## Pb3ZnSTe2Se (Pm, no. 6)
r2SCAN meta-GGA results
alloy formation enthalpy from the Amm2 parent compounds Pb3ZnSTe3 and Pb3ZnSSe3: 11.46 meV per atom